First-principles data

orthorhombic TaMo₃Pt₂Co₂ (space group Fmm2, orthorhombic) | hybrid DFT (HSE06) (remark: doubtful: the k-mesh, or the interpolation on it, may be too coarse) | density of states within about 0.2 eV of the Fermi level: 0.317 states/eV per atom
hexagonal VMoP₂ (space group P6₃/mmc, hexagonal) | DFT (r2SCAN) | density of states within about 0.2 eV of the Fermi level: 0.511 states/eV per atom | shear modulus (Hill average): 141.8 GPa | Young's modulus (Hill average): 345.1 GPa | elastic constant C11: 314.3 GPa | elastic constant C12: 99.17 GPa | elastic constant C13: 150.9 GPa